{"compound": "Zn at the bcc Mo Σ5 (210)[001] symmetric tilt GB", "system": "replacing molybdenum 0.3 Å from the grain-boundary plane, one solute atom for every 0.89 nm²", "method": "r2SCAN", "remark": "this method missed its lab check", "segregation energy from a substitutional site in bulk Mo (negative if bound) [eV]": -0.63}